Task: estimate the HSE06 on r2SCAN geometries result for an O atom (bonded to 2 In and 2 Ga at 1.92 to 2.15 Å) in amorphous In-Ga-Zn oxide (In:Ga:Zn = 1:4:1) (defect-free, quenched sample 1) (remark: such values missed their lab check; a learned potential made the glass).
Answer: electric quadrupole coupling constant C_Q of the O-17 nucleus 2.44 MHz

Task: estimate the scalar-relativistic ωB97M-V result for an isolated pair of neutral K and La atoms (lowest electronic state found, relative to the separate atoms) (remark: not checked against measurements).
Answer: interaction energy at a separation of 1.2 Å 85.19 eV, interaction energy at a separation of 1.3 Å 60.34 eV, interaction energy at a separation of 1.4 Å 43.24 eV, interaction energy at a separation of 1.5 Å 31.09 eV, interaction energy at a separation of 1.6 Å 22.56 eV and interaction energy at a separation of 1.8 Å 11.92 eV

Task: estimate the rev-vdW-DF2 result for an adlayer of HfCp on Si-terminated HfSi(210) (axes b < c < a) (1.07 nm² cell).
Answer: work function Φ at 4.7 nm⁻² 3.00 eV and average net Bader charge on each adsorbate at 4.7 nm^-2 0.23 e

Task: estimate the transition-state theory on PBEsol result for a single ruthenium adatom on Cu(100) whose surface layer is a quarter Mo (remark: not checked against measurements; the added element's arrangement is assumed; the prefactor is assumed, and may be tenfold off).
Answer: k_ex per path, adatom ↔ surface atom (T = 25 °C) 0.076 s⁻¹, k_ex per path, adatom ↔ surface atom (T = 100 °C) 50 s⁻¹, k_ex per path, adatom ↔ surface atom (T = 250 °C) 82000 s⁻¹ and k_ex per path, adatom ↔ surface atom (T = 400 °C) 5e+06 s⁻¹

Task: estimate the r2SCAN+rVV10 result for monoclinic (P21/c) ZrO2 with Sc on 6.25% of the cation sites and compensating vacancies on 1.56% of the O sites (clamped to the polar phase's (111) plane at -1% biaxial strain, in its own lowest orientation, one quasi-random Zr30Sc2O63 cell) (remark: the monoclinic phase is strongly distorted).
Answer: volume per cation site 35.02 Å3 and in-plane film stress, averaged over the two in-plane directions (tensile > 0) 0.7 GPa

Task: estimate the HSE06 result for F on O's site next to Sn on Si's site in α-quartz SiO2 (P3221) (charge 0, spin 1/2, about C1 symmetry, nucleus: Sn with 3 O at 1.93 to 1.97 Å, part of the defect and with the most spin) (remark: the isotropic part lacks core polarization).
Answer: ¹¹⁹Sn isotropic hyperfine parameter -15493 MHz and A_dip(¹¹⁹Sn) (A∥ = A_iso + 2A_dip) -300 MHz

Q: What does r2SCAN on r2SCAN+rVV10 geometries give for a Cl atom (bonded to Mo, and to Zn of the surface) of intact adsorbed MoO2Cl2 on bare amorphous InGaZnO4 substrate (coverage 0.86 per nm²) (remark: one small patch, and a learned potential made the glass; partly dissociated, with a bond stretched by over 18%; at best metastable, as a reacted form is lower)?
A: The ground-state partial charge on Cl from Bader analysis is -0.54 e, the Bader atomic charge q(Cl) in the core-hole final state, hole charge counted is 0.08 e and the extra electrons in the adsorbate's Bader volumes with the core hole relative to the ground state (overestimate of charge transfer) is 0.30.

Q: What does RPBE on rescaled rev-vdW-DF2 geometries give for titanium replacing one host atom in the outermost plane of the molybdenum (110) surface (remark: the same calculation in rev-vdW-DF2 missed its lab check on pure metals)?
A: The formation energy of substitutional Ti on the Mo site (referenced to the elemental solids) is -0.91 eV and the segregation energy E_seg with respect to the same type of site at a depth of 4.4 Å (negative if this site is favoured) is -0.06 eV.

Task: estimate the PBEsol result for La3Os (Pnma) (r2SCAN structure, axes c < a < b).
Answer: ρ₀λ product along a (constant mean free path approximation) 33.8 ×10⁻¹⁶ Ω m², ρ₀λ product along b (constant mean free path approximation) 27.1 ×10⁻¹⁶ Ω m², ρλ along the c axis at constant λ 30.9 ×10⁻¹⁶ Ω m² and ρλ product (constant mean free path, from the direction-averaged conductivity) 30.4 ×10⁻¹⁶ Ω m²

Task: estimate the r2SCAN+rVV10 result for Cl adatom on clean ZrN(100) (coverage 0.73 per nm²) (remark: the program warned about an electronic state).
Answer: adsorption-induced deformation energy of the surface 0.33 eV, interaction energy of the deformed adsorbate and surface -5.24 eV, ΔE_c,nl on adsorption (nonlocal dispersion term) -0.09 eV, adsorption ΔZPE 0.02 eV and highest normal-mode wavenumber of the adsorbate in the harmonic approximation 289 cm^-1

Task: estimate the PBEsol result for the fcc Cu(111) / Lu-terminated CrB-type LuSi(010) junction (listed from the bottom up, matched at 6:2 surface cells, strained by up to 3%, close-packed rows parallel) (remark: the same calculation in r2SCAN missed its lab check; an idealized interface).
Answer: work of adhesion of LuSi on Cu 2.44 J/m²

Q: What does rev-vdW-DF2 give for Ti(NH2)Cl(ads) → Ti(NH)Cl(ads) + H(ads) on TiN(100) with mixed N/Ti termination (remark: this method puts whole depositions too far uphill)?
A: The reaction energy at infinite separation of the adsorbed species is 0.68 eV.

Task: estimate the HISS result for an O vacancy near the interface of HfO2/SiO2 on the Si(001) substrate (4.5 Å into the amorphous HfO2 from interface 2, the first interface of SiO2 with HfO2, at a site bonded to 3 Hf) (remark: one site in one model; one charge is only metastable; the glass itself may hold the carrier; not converged with the cell's size; a lower structure may be missing; the same calculation in HSE06 missed its lab check).
Answer: ε(+2/0) − E_VBM, Si 1.58 eV

Task: estimate the PBEsol result for antipolar orthorhombic (Pbca) Hf0.5Zr0.5O2 with Ce on 25% of the cation sites (stress-free, one quasi-random Hf12Zr12Ce8O64 cell) (remark: not checked against measurements).
Answer: total energy difference with respect to the polar Pca2_1 polymorph 2.4 meV per formula unit

Task: estimate the PBEsol on r2SCAN geometries result for substitutional tungsten (W_Zr) in Zr (P63/mmc) (remark: not checked against measurements).
Answer: solution energy of W relative to bulk W 1.41 eV

Task: estimate the ωB97M-V//ωB97X-D3(BJ) result for gaseous [Cu(iPr-amd)]2 (name: (N,N'-diisopropylacetamidinato)copper dimer) (remark: not checked against measurements; the double hybrid and the other functionals disagree).
Answer: vertical ionization energy 6.49 eV and AIE 6.30 eV

Q: What does HSE06-D3(BJ)//r2SCAN+rVV10 give for the reaction Ge2H6 → GeH2(GeH3)* + H* (opening one of the surface's Si-Si bonds) on Si(100) (2×1) reconstructed surface with every dimer atom capped by one Cl (1.18 nm² cell) (remark: r2SCAN+rVV10 missed its lab check on barriers; a lower path may exist)?
A: The ΔE‡ (from the adsorbed state) is 2.09 eV and the transition-state energy relative to the separated reactants is 1.76 eV.

Q: What does TASK give for interstitial hydrogen near the interface between Si3N4 and Si(001) (1.6 Å into the Si from interface 2, bonded to 2 Si at charge +1, bonded to 1 Si at charge -1) (remark: one site in one model; the same calculation in HSE06 missed its lab check)?
A: The ε(+1/-1) − E_VBM, Si is 0.93 eV.

Task: estimate the RPBE//rev-vdW-DF2 result for loss of one H from AlH3(N(CH3)3)* to form AlH2(N(CH3)3)* and H* on Al-terminated RuAl(100).
Answer: activation energy from the adsorbed reactant 0.84 eV and transition-state energy referenced to the vapour-phase reactant -0.44 eV

Q: What does HSE06 on r2SCAN geometries give for an O atom (bonded to 2 In and 1 Zn; 3.32 Å from the defect) at interstitial H (charge -1; as H on metal; nearest metals Zn at 1.7 Å, Zn at 1.7 Å, Ga at 2.8 Å, Zn at 3.0 Å and In at 3.1 Å) in amorphous In-Ga-Zn-O (In:Ga:Zn = 5:1:6) (remark: such values missed their lab check; a learned potential made the glass; usually not the lowest form at this charge)?
A: The electric quadrupole coupling constant C_Q of the O-17 nucleus is 4.76 MHz.

Q: What does HISS give for vacant O site near the boundary between non-crystalline HfO2 and non-crystalline In2O3 (1.0 Å into the amorphous HfO2 from interface 1, total charge +2, reaction: among the atoms of H in the O vacancy + H on a nearby anion, a step that breaks In-H, Hf-H and O-H and forms In-H, Hf-H and O-H) (remark: one path at one site in one model; a more direct path may be much lower; not checked against measurements)?
A: The barrier for the forward reaction is 1.82 eV and the backward barrier is 1.82 eV.

Task: estimate the HSE06 result for an indium-site vacancy (V_In) in cubic In2O3 (on the In site with 6 O neighbours at a mean 2.19 Å, net spin 3 μB at charge +2 and 2 μB at charge +1) (remark: the same atoms are lower as another defect; the spin is unsure; such energies were too low in their lab check).
Answer: vertical emission energy for recombination of a conduction band electron with the defect in charge state +2 0.94 eV

Q: What does r2SCAN+rVV10 give for tetragonal (P42/nmc) Hf0.5Zr0.5O2 with Bi on 12.5% of the cation sites and compensating vacancies on 3.12% of the O sites (stress-free, one quasi-random Hf14Zr14Bi4O62 cell) (remark: not checked against measurements; the tetragonal cell is distorted, and is tetragonal only on average)?
A: The short lattice constant of the pseudocubic cell is 5.115 Å, the intermediate axis length of the pseudocubic unit cell is 5.129 Å and the longest pseudocubic lattice parameter is 5.222 Å.

Task: estimate the rev-vdW-DF2 result for a (011) slab of NiSi (Pnma) (outer planes as cut: Si2/Si2/Ni2/Ni2 at depths of 0.0/1.0/1.7/2.1 Å, axes: 5.2 × 3.4 × 5.6 Å) (remark: not checked against measurements; the surface reconstructs far from this termination).
Answer: surface energy σ (at mid-range chemical potentials) 1.88 J/m², surface energy σ (Si-poor limit) 2.05 J/m² and surface energy σ (Si-rich limit) 1.71 J/m²